When vanadium (V, which isn't a vacancy) on Si's site next to a vacancy of C in 4H-SiC (P63mc) (4H polytype, charge -2, spin 1/2, on the hexagonal site of C and the quasi-cubic site of Si, about Cs symmetry, nucleus: Si with 4 C at 1.85 to 1.90 Å, 2.99 Å from the atom with the most spin, mean of 2 alike) is calculated with HSE (remark: the isotropic part lacks core polarization), the smallest-magnitude principal value of the ²⁹Si hyperfine tensor is -20.1 MHz, the intermediate-magnitude principal value of the ²⁹Si hyperfine tensor is -20.6 MHz and the ²⁹Si principal hyperfine coupling constant of largest magnitude is -23.1 MHz.